Simulation summary

At the r²SCAN level, Na$_{8}$GeP$_{4}$ [Fd-3m] shows an EFG tensor eigenvalue V$_{zz}$ for Ge of 0.00 ×10²¹ V/m², an EFG tensor eigenvalue V$_{zz}$ for P of 9.32 ×10²¹ V/m² and a P quadrupolar asymmetry parameter η$_{Q}$ of 0.00.
At the r²SCAN level, ordered Zr$_{0.1875}$Ti$_{0.8125}$ [Amm2] shows an orbital-resolved DOS at E$_{F}$ for Zr 4d (eV⁻¹ per Zr atom) of 0.67 and an orbital-resolved DOS at E$_{F}$ for Ti 3d (eV⁻¹ per Ti atom) of 0.86.
At the r²SCAN level, ZrNiCuAl [F-43m] shows an orbital-resolved DOS at E$_{F}$ for Zr 4d (eV⁻¹ per Zr atom) of 0.61, an orbital-resolved DOS at E$_{F}$ for Ni 3d (eV⁻¹ per Ni atom) of 0.42, an orbital-resolved DOS at E$_{F}$ for Cu 3d (eV⁻¹ per Cu atom) of 0.15 and an orbital-resolved DOS at E$_{F}$ for Al 3p (eV⁻¹ per Al atom) of 0.26.
At the r²SCAN level, BiInPd$_{14}$ [P4/mmm] shows a rigidity modulus of 40.3 GPa, a modulus of elasticity of 112 GPa, a Poisson ratio of 0.39, a crystallographic density D$_{x}$ of 12 g cm⁻³, an incompressibility K of 168 GPa and a universal anisotropic index of 2.5.